First-principles data

* ordered MoS1.5Te0.5 (No. 156): PBE+D3(BJ) volume 18.8 Å³/atom
* GaIn5Te2Se4, two-dimensional structure, +1.5% biaxial strain in its plane: LAK (remark: doubtful) electron affinity 4.20 eV
* SbNbP2Cl2 (No. 187): PBE+D3(BJ) formation energy per atom -0.31 eV per atom
* Ta3Ru2 (P4/mmm), -0.5% biaxial strain in the (100) plane: GGA-PBEsol c lattice constant 15.60 Å, ρ 15.55 g/cm^3, average nearest-neighbour interatomic distance 2.737 Å, shortest center-to-vertex distance in the Ru coordination polyhedron 2.714 Å, distance from Ru to its farthest first-shell neighbor 3.252 Å, perpendicular strain ε_⊥ along the (100) normal 1.039 %
* LiH (No. 225), -3% uniaxial strain along [110]: GGA-PBE ρ 0.849 g/cm^3, average nearest-neighbour interatomic distance 1.969 Å, shortest center-to-vertex distance in the H coordination polyhedron 1.969 Å, distance from H to its farthest first-shell neighbor 2.007 Å, average strain perpendicular to the loading direction 0.186 % [measured: unstrained LiH (rock-salt, Fm-3m): density = 0.8 g/cm³]
* Ge5C3 (No. 215): r²SCAN (remark: doubtful: it includes the strain energy of another functional's geometry) formation energy per atom 0.57 eV per atom
* B4 MgO: PBE+D3(BJ) formation energy per atom -2.59 eV per atom [measured: MgO (Fm-3m): formation enthalpy = -602 kJ/mol (298 K)]
* Al2Ni (P-3m1): PET-OMAD-S (machine-learned potential) lowest zone-centre optic mode frequency (negative when imaginary) 168.2 cm^-1
* CoBaC2O6 (No. 12): r²SCAN maximum spin magnetic moment on a single atom 2.720 Bohr magnetons
* Cd7Se2Te5 (No. 160): Stillinger-Weber (force field) (remark: without LO-TO splitting) top zone-centre optical mode 236 cm^-1
* PbSnSi2Ge4 (No. 42), -1.5% biaxial strain in the (001) plane: GGA-PBEsol volume 25.0 Å³/atom
* SnSSe, two-dimensional structure: r²SCAN (remark: doubtful) electron affinity 5.22 eV
* OsMo3 (No. 223), on the lattice of Nb3Os: DFT-LDA density of electronic states g(E) within roughly 0.2 eV on either side of the Fermi level 1.225 states/eV per atom
* GaSBr (No. 59): SevenNet-0+D3(BJ) (machine-learned potential) lowest zone-centre optic mode frequency (negative when imaginary) -54.03 cm^-1
* ordered GaP0.5As0.5 (No. 6), +1.2% biaxial strain in the (010) plane: GLLB-SC theoretical direct gap E_g,dir 1.810 eV [measured: GaP0.5As0.5 (alloy, F-43m): smallest direct gap = 2.04 eV (polycrystal, 1e+17 carriers per cm³, 300 K, electroreflectance)]
* NaBiO3 (R3c): GGA-PBEsol polycrystalline shear modulus in the Voigt-Reuss-Hill approximation 57.57 GPa, Young's modulus (Voigt–Reuss–Hill average) 144.8 GPa, C11 181.0 GPa, C12 61.02 GPa, C13 67.67 GPa